Q: What does r2SCAN+SOC give for electron carriers in CsB3H8 (cesium octahydrotriborate) [#63]?
A: The thermoelectric power (TEP) at 900 K with doping of 1e+18 per cubic centimetre is -768 μV/K, the thermoelectric power (TEP) at 900 K with doping of 1e+19 per cubic centimetre is -570 μV/K, the thermoelectric power (TEP) at 900 K with doping of 1e+20 per cubic centimetre is -375 μV/K and the thermoelectric power (TEP) at 900 K with doping of 1e+21 per cubic centimetre is -195 μV/K.

Q: What does r2SCAN give for N4 Ti1 V3 [#221]?
A: The net magnetization is 0.00 μB per atom.